Task: estimate the DFT-r2SCAN result for monoclinic Zr3Fe2Ga4 [C2/m, #12].
Answer: states at the Fermi level per eV per atom of its element (Zr 4d) 0.65, states at the Fermi level per eV per atom of its element (Fe 3d) 0.66, states at the Fermi level per eV per atom of its element (Ga 4s) 0.010 and states at the Fermi level per eV per atom of its element (Ga 4p) 0.16

Task: estimate the DFT-r2SCAN result for hexagonal YSc5Al3 [P63/mcm, #193].
Answer: states at the Fermi level per eV per atom of its element (Y 4d) 1.10, states at the Fermi level per eV per atom of its element (Sc 3d) 1.24 and states at the Fermi level per eV per atom of its element (Al 3p) 0.22

Task: estimate the DFT-r2SCAN result for MgVFe4 [F-43m].
Answer: states at the Fermi level per eV per atom of its element (V 3d) 0.27 and states at the Fermi level per eV per atom of its element (Fe 3d) 0.26

Q: What does DFT-r2SCAN give for tetragonal TiPd9Sn2 [P4/mmm, #123]?
A: The states at the Fermi level per eV per atom of its element (Ti 3d) is 0.40, the states at the Fermi level per eV per atom of its element (Pd 4d) is 0.094, the states at the Fermi level per eV per atom of its element (Sn 5s) is 0.040 and the states at the Fermi level per eV per atom of its element (Sn 5p) is 0.28.